Q: What does DFT (r2SCAN) give for Ti3N4 [C2/m] (remark: without LO-TO splitting)?
A: The highest phonon wavenumber at q = 0 (without LO–TO splitting) is 782 cm⁻¹.

Q: What does DFT (PBEsol) give for Ti2RhAl8 [P4/mmm]?
A: The K_0 is 116 GPa.

Q: What does PET-OMAD-S (machine-learned potential) give for ordered Mg0.5Cd0.5S0.25Te0.75 [Cm] (pressurized to 1.5 GPa)?
A: The mean atomic volume is 30 A^3/atom.

Task: estimate the TASK result for BiNbO4 [Pbcn] (in the unit cell of BiVO4).
Answer: computed energy band gap 3.2 eV
When unstrained BiNbO4 (phase not stated) is measured, the band gap is 2.6 eV.